{"formula": "GeSi6C", "sg": "Pm, #6", "case": "Sb substituting for Ge (Sb_Ge), 1 out of 4", "xc": "PET-MAD-S 1.6 (machine-learned potential)", "substitutional energy [eV]": 0.80}
{"formula": "ScZrGa2Ge2", "sg": "Amm2", "xc": "r2SCAN", "density of states N(E) averaged over approximately EF ± 0.2 eV [states/eV per atom]": 0.366}
{"formula": "L12 PtAu3", "xc": "LDA", "atomic volume [Å³ per atom]": 16.2}
{"formula": "chalcopyrite cadmium germanium arsenide (110)", "case": "film 16.8 angstroms in thickness", "xc": "HSEsol", "VBM depth below vacuum [eV]": 5.36}